DFT results

r2SCAN meta-GGA run on BiAlAsO₆ in No. 163 finished: electric field gradient Vzz at Bi = -10.7 ×10²¹ V/m², (Vxx − Vyy)/Vzz at the Bi site = 0.00, magnitude of CQ(Bi) = 110 MHz, highest NQR transition frequency for Bi = 18.3 MHz, electric field gradient Vzz at Al = 0.89 ×10²¹ V/m², (Vxx − Vyy)/Vzz at the Al site = 0.00
r2SCAN meta-GGA run on MnPt₆Cu in No. 225 finished: electric field gradient Vzz at Mn = -0.43 ×10²¹ V/m², (Vxx − Vyy)/Vzz at the Mn site = 0.00, magnitude of CQ(Mn) = 3.41 MHz, highest NQR transition frequency for Mn = 1.02 MHz, electric field gradient Vzz at Cu = -0.16 ×10²¹ V/m², (Vxx − Vyy)/Vzz at the Cu site = 0.00